Computed values

wurtzite gallium nitride, Pt dopant on a Ga site, charge +1, spin 1, about Cs symmetry, nucleus: Ga with 4 N at 1.94 to 1.95 Å, 3.28 Å from the atom with the most spin, mean of 2 alike / HSE06 hybrid DFT (remark: the ground state is unsure; rough, as it's sensitive to the k-mesh; the isotropic part lacks core polarization) / isotropic hf interaction constant a of ⁶⁹Ga -10.7 MHz / axial hyperfine coupling constant b of ⁶⁹Ga (with A∥ = a + 2b) 1.15 MHz
monoclinic gallium oxide, Ca dopant on a Ga site next to a Cl dopant on an O site, charge +2, spin 1, on the Ga site with 4 O at a mean 1.84 Å and the O site with 3 Ga at a mean 1.91 Å, about C1 symmetry, nucleus: Ga with 6 O at 1.90 to 2.20 Å, 2.0 Å from the atom with the most spin / HSE06 hybrid DFT (remark: the isotropic part lacks core polarization) / isotropic hf interaction constant a of ⁶⁹Ga -25.5 MHz / axial hyperfine coupling constant b of ⁶⁹Ga (with A∥ = a + 2b) -0.34 MHz